At the r²SCAN+rVV10 level, trigonal CeMgI₆ [P-31m, no. 162] shows a calculated smallest direct gap of 0.69 eV and a bandgap calculated with spin–orbit coupling (SOC) of 0.66 eV.
At the r2SCAN level, V11Ga [Immm] shows a shear elastic modulus of 43.9 GPa, a tensile modulus of 120 GPa, a Poisson's ratio (μ) of 0.36, a ρ_calc of 6.42 g/cm3, a bulk modulus of 145 GPa and an elastic anisotropy index Aᵁ of 0.30.
At the r2SCAN level, Mg2Pt4Cu3 [C2/m] shows a mean interband ε″ (800–2500 nm) of 41.
According to r2SCAN, tetragonal LaYIr₂P₂O₂ [P4mm, no. 99] has a Fermi-level density of states g(E_F) in the presence of SOC of 0.26 per eV per atom and a cohesive energy per atom with spin-orbit coupling (SOC) of 6.30 eV/atom.
According to r2SCAN, tetragonal Ca₂NiRh₃Sb₄ [P-4m2, no. 115] has a plasma energy of 4.25 eV, a root-mean-square Fermi velocity of 5.18 ×10⁵ m/s, a ρ_0λ product of 15.0 ×10⁻¹⁶ Ω m², a minimum plasma energy ħω_p of 2.93 eV, a largest principal value of ω_p of 4.78 eV and a product of resistivity and electron mean free path along the most favourable axis of 11.5 ×10⁻¹⁶ Ω m².
At the r2SCAN level, tetragonal YNiRuGe₂ [I-4m2, no. 119] shows a real part of the dielectric constant at a wavelength of 633 nm of -3.3 and an imaginary relative permittivity (2nk) at 633 nm of 13.
At the r2SCAN level, Cu3SnF8 [C222] shows a heat of formation of -1.89 eV/atom.
According to r2SCAN, the 193Ir Mössbauer resonance in tetragonal HfRhIrAl [I-4m2, no. 119] has an isomer shift (IS) at the Ir site relative to Ir metal of 0.56 mm/s.
At the r2SCAN level, rhombohedral LaPd₄CuGa₂ [R-3m, no. 166] shows a lanthanum 5d occupation number per atom of 2.0, a centre of gravity of the occupied La 5d states with respect to the Fermi energy of -2.11 eV, a lanthanum 4f occupation number per atom of 0.2, a centre of gravity of the occupied La 4f states with respect to the Fermi energy of -1.91 eV, a palladium 4d occupation number per atom of 9.3 and a centre of gravity of the occupied Pd 4d states with respect to the Fermi energy of -3.42 eV.
At the r2SCAN level, tetragonal Pd₅InSi [P4/mmm, no. 123] shows an interband imaginary permittivity ε″ at 3 eV of 9.5 and an interband imaginary permittivity ε″ at 5 eV of 4.8.
At the r2SCAN level, orthorhombic Ho₄Ni₁₃C₄ [Cmmm, no. 65] shows an interband imaginary permittivity ε″ at 0.5 eV of 73, an interband imaginary permittivity ε″ at 0.75 eV of 48, an interband imaginary permittivity ε″ at 1 eV of 34, an interband imaginary permittivity ε″ at 1.25 eV of 27, an interband imaginary permittivity ε″ at 1.5 eV of 23 and an interband imaginary permittivity ε″ at 2 eV of 19.
According to r2SCAN, cubic Sc₂IrPt [Fm-3m, no. 225] has a reflection dip wavelength λ_dip of 460 nm and a dip reflectance of 23 %.
At the r2SCAN level, orthorhombic ordered KNa₀.₅Li₀.₅S [Ibam, no. 72] shows an avg. Bader charge (K) of 0.79 e, an avg. Bader charge (Na) of 0.81 e, an avg. Bader charge (Li) of 0.88 e and an avg. Bader charge (S) of -1.63 e.
According to r2SCAN, hexagonal Rh₃Sb [P6₃/mmc, no. 194] has a real part of the dielectric constant at a wavelength of 633 nm of -1.7 and an imaginary relative permittivity (2nk) at 633 nm of 40.
At the r²SCAN+rVV10 level, monoclinic C₁₀H₁₉Br₂N₃ [P2₁, no. 4] shows an avg. Bader charge (C) of 0.21 e, an avg. Bader charge (H) of 0.17 e, an avg. Bader charge (N) of -1.26 e and an avg. Bader charge (Br) of -0.74 e.
At the r2SCAN level, monoclinic La₄PdGa [C2/c, no. 15] shows an absorption cross section per particle volume (C_abs/V) for a small sphere immersed in water, 400 to 700 nm of 19 μm²/μm³ and an absorption cross section per particle volume (C_abs/V) for a small sphere immersed in water, 700 to 1350 nm of 4.1 μm²/μm³.
According to r2SCAN, Mg2Pt3Zn2 [C2/m] has an absorption cross section per particle volume (C_abs/V) for a small sphere immersed in water, 400 to 700 nm of 22 μm²/μm³ and an absorption cross section per particle volume (C_abs/V) for a small sphere immersed in water, 700 to 1350 nm of 4.1 μm²/μm³.
According to r2SCAN, YMgPt4Si2 [Amm2] has a Fermi-level density of states g(E_F) in the presence of SOC of 0.32 per eV per atom and a cohesive energy per atom with spin-orbit coupling (SOC) of 5.42 eV/atom.
According to r²SCAN+rVV10 shifted to the HSE06 gap, monoclinic ordered Cs₁.₅Na₀.₅AuP [Pm, no. 6] has a calculated offset of the absorption onset above the band gap of 0.12 eV, an absorption threshold for vertical transitions at α = 10 μm⁻¹ of 1.99 eV, an absorption coefficient at 589 nm from direct transitions of 13 per μm and a η_max of an ideal 0.5 μm thick solar cell (direct transitions only) of 29.4 %.
At the HSE06 level, trigonal Rb₃HgNi₂F₉ [P-3m1, no. 164] shows a calculated energy gap of 4.52 eV.
According to HSE06, monoclinic C₁₀H₂₂Cl₂CuN₂ [C2, no. 5] has a calculated energy gap of 3.02 eV.
At the r2SCAN level, tetragonal CuCd₂InS₄ [I-42m, no. 121] shows a shear elastic modulus of 21.2 GPa, a tensile modulus of 57.5 GPa, a Poisson's ratio (μ) of 0.36, a ρ_calc of 4.75 g/cm3, a bulk modulus of 66.1 GPa and an elastic anisotropy index Aᵁ of 1.2.
According to r2SCAN, orthorhombic RbCuZrSe₂S [Cmcm, no. 63] has a heat of formation of -1.39 eV/atom.
According to r2SCAN, cubic ordered Mg₀.₅Cd₀.₅Ag [Fm-3m, no. 225] has a bulk modulus B of 81 GPa.
At the r2SCAN level, trigonal AcIn(PO₄)₂ [P-3, no. 147] shows an actinium 5f occupation number per atom of 0.4, a band center ε_5f − E_VBM of occupied Ac states of -2.29 eV, a phosphorus 3p occupation number per atom of 1.0, a band center ε_3p − E_VBM of occupied P states of -4.67 eV, an oxygen 2p occupation number per atom of 4.9 and a band center ε_2p − E_VBM of occupied O states of -2.38 eV.
According to r²SCAN shifted to the HSE06 gap + spin-orbit coupling, rhombohedral Rb₄YbI₆ [R-3c, no. 167] has a n_o(589 nm) of 1.76 and an index of refraction along c at a wavelength of 589 nm of 1.77.
According to r²SCAN shifted to the HSE06 gap, orthorhombic Li₅MnH₈ [Cmmm, no. 65] has a zero-frequency electronic refractive index of 1.77, a clamped-ion dielectric permittivity ε(∞) of 3.14, a 589 nm refractive index of 1.81, a Δn (long-wavelength limit) of 0.045, a Δn at 589 nm of 0.050 and an Abbe number (ν_d) of 26.
At the HSE06 level, triclinic Li₄BaB₂N₄ [P-1, no. 2] shows a calculated energy gap of 4.28 eV.
At the r2SCAN level, monoclinic Y₃CmS₆ [P2₁/m, no. 11] shows an avg. Bader charge (Y) of 2.04 e, an average QTAIM charge on Cm of 1.89 e and an avg. Bader charge (S) of -1.34 e.
At the r2SCAN level, orthorhombic Ta₂Cr₂CoNi [Amm2, no. 38] shows a net magnetic moment μ of 0.32 μB per atom.
At the r2SCAN level, tetragonal LaRhCN [P4/nmm, no. 129] shows an interband imaginary permittivity ε″ at 0.5 eV of 12, an interband imaginary permittivity ε″ at 0.75 eV of 12, an interband imaginary permittivity ε″ at 1 eV of 8.9, an interband imaginary permittivity ε″ at 1.25 eV of 11, an interband imaginary permittivity ε″ at 1.5 eV of 8.1 and an interband imaginary permittivity ε″ at 2 eV of 6.8.
At the r2SCAN level, tetragonal Li₂HfAl₉ [P4/mmm, no. 123] shows an interband imaginary permittivity ε″ at 3 eV of 21 and an interband imaginary permittivity ε″ at 5 eV of 4.7.